Computed values

crystal; system; functional; remark; result
gas-phase dissociative ionization e⁻ + SnMe2(tBu) → SnMe2 + tBu⁺ + 2 e⁻; -; CCSD(T)//ωB97X-D3(BJ); not checked against measurements; reaction threshold energy from thermochemistry at 0 K 8.17 eV
C-type yttrium(III) oxide; Si_Y-Ge_Y pair, charge +1, spin 1/2, on the Y site with 6 O at a mean 2.28 Å and the Y site with 6 O at a mean 2.28 Å, about C1 symmetry, nucleus: Si with 4 O at 1.66 to 1.69 Å, part of the defect, 3.97 Å from the atom with the most spin; PBEsol on HSE06 geometries; "this charge is never the stable one; the isotropic part lacks core polarization"; "²⁹Si a_iso -1.44 MHz; silicon-29 dipolar hyperfine coupling constant (A∥ − A_iso)/2 0.21 MHz"
gas-phase reaction InH2F + H2 → InH3 + HF; -; r²SCAN-D4//ωB97X-D3(BJ); "the same calculation in ωB97M-V missed its lab check on activation energies; the saddle lies below the separated products"; enthalpy barrier at 298 K with respect to the free reactants on the singlet potential energy surface 66.0 kJ/mol
reactant complex of the gas-phase ligand exchange Zr(N(CH3)2)4 + Al(CH3)3 → Zr(N(CH3)2)3(CH3) + Al(N(CH3)2)(CH3)2; multiplicity: singlet; r²SCAN-D4//ωB97X-D3(BJ); not checked against measurements; enthalpy at 298 K with respect to the infinitely separated reactants -119.3 kJ/mol
reaction 2 Ni(acac)2(g) + 7 Al(C2H5)3(g) → Ni2Al3(s) + 4 Al(C2H5)2(acac)(g) + 13 C2H4(g) + 13/2 H2(g); acac: acetylacetonate; r²SCAN+rVV10//rev-vdW-DF2; this method missed its lab check, putting depositions too far uphill; "ΔEel for the reaction 0.43 eV; free energy of reaction, ΔGr, at 200 °C and a partial pressure of 1 bar for each gas -9.82 eV; free energy of reaction, ΔGr, at 300 °C and a partial pressure of 1 bar for each gas -11.60 eV; free energy of reaction, ΔGr, at 400 °C and a partial pressure of 1 bar for each gas -13.36 eV"
Ir(111) (clean); "loss peak (mostly the Si-H stretch of SiH2 bonded to three Ir; the lower in wavenumber of 2 such) in the infrared difference spectrum (after less before, reacting groups only, field normal to the surface, 20 cm-1 line width) of the step SiH3* → SiH2* + H* (earlier: SiH4 dissociates at its bond to H), 1.0 nm² per periodic cell"; r²SCAN+rVV10; "not checked against measurements; one H had left the Si atom beforehand, which the equation doesn't show; the product may have lower forms"; infrared (IR) absorption intensity lost per simulation cell, as for one line of the same height 3.2 km/mol
amorphous In-Ga-Zn-O (In:Ga:Zn = 2:1:3); "O atom (bonded to 4 Zn; 3.04 Å from the defect) at interstitial H (charge -1; as a hydroxyl; nearest metals Zn at 2.3 Å, Zn at 2.3 Å, Zn at 2.5 Å, Zn at 2.6 Å and Zn at 2.8 Å)"; LAK on r²SCAN geometries; "such values missed their lab check; a learned potential made the glass; metals trap two of the electrons, and in HSE06 such forms are almost never as stable as charge +1; includes a lasting rearrangement of the glass"; ¹⁷O NMR quadrupolar coupling parameter C_Q 2.79 MHz
hydroxylated α-cristobalite SiO2(101) (single silanols, 4.9 OH/nm²); "band of the Si-O stretch of OH bonded to Si (mixed with the motion of the slab's own bonds; the higher in wavenumber of 2 such; 2 modes per cell) at the reacting site after the step O-H* + Mo(NtBu)2(NMe2)2 → O-Mo(NtBu)2(NMe2)* + HNMe2, 1.6 nm² per periodic cell"; r²SCAN+rVV10; the product may have lower forms; "d_avg of the bonds involved in the stretching mode 1.619 Å; Cartesian IFC between the bonded atoms in the bond direction 27.2 eV/Å²; relative weight of the specified vibration in the band 75 %"
amorphous In-Ga-Zn-O (In:Ga:Zn = 1:1:2); "O atom (bonded to 3 In and 1 Zn; 2.78 Å from the defect) at an O vacancy (charge +2; the missing O was bonded to 2 In and 2 Zn; nearest metals Zn at 2.3 Å, In at 2.3 Å, In at 2.3 Å, Zn at 2.8 Å and Zn at 3.2 Å)"; DFT-r2SCAN; "such values missed their lab check; a learned potential made the glass"; "¹⁷O NMR quadrupolar coupling parameter C_Q 0.71 MHz; EFG asymmetry parameter η 0.64"
polar orthorhombic Hf0.5Zr0.5O2(111) thin film (space group Pca2_1) with rhodium (111) top and bottom electrodes shorted together; 6 cation planes thick, ordered alloy, fcc Rh strained to fit the film, abrupt single-domain model, polarization counted from cubic fluorite, with 1/2 F added for each outermost cation at its top interface, at the bottom electrode; PBEsol on r²SCAN+rVV10 geometries; "the same calculation in r2SCAN+rVV10 missed its lab check; rough, as the potential in the film isn't linear; includes any change in the interface's bonding"; change in electron Schottky barrier height on polarization reversal (P away from minus toward the electrode) 0.03 eV
amorphous Ga-Zn oxide (Ga:Zn = 5:1); "O atom (neighbours Ga at 1.84 Å (which has 4 O), Ga at 1.84 Å (4 O), Zn at 2.06 Å (4 O); 2.35 Å from the defect) at an O vacancy (charge +2; the missing O was bonded to 3 Ga and 1 Zn; nearest metals Zn at 2.3 Å, Ga at 2.4 Å, Ga at 2.5 Å, Ga at 2.6 Å and Ga at 3.2 Å)"; HSE06 ΔSCF on r²SCAN geometries; "not checked against measurements; a learned potential made the glass; includes a lasting rearrangement of the glass; without the cell's charged background, about 0.2 eV higher per unit of positive charge"; ΔEB(O 1s) with respect to the pristine-film O average 0.25 eV
Cu(111) (clean surface); C atom (bonded to 2 H and 2 C) of intact adsorbed (3-dimethylaminopropyl)dimethylindium, surface coverage 1.14 nm⁻²; RPBE ΔSCF on r²SCAN+rVV10 geometries; "not checked against measurements; partly dissociated, with a bond stretched by over 18%; at best metastable, as a reacted form is lower"; core-level C 1s binding-energy shift (relative to C bonded to 2 H and 2 C in gaseous InMe2(dmp), after adding the adsorbate-free surface's work function) -1.42 eV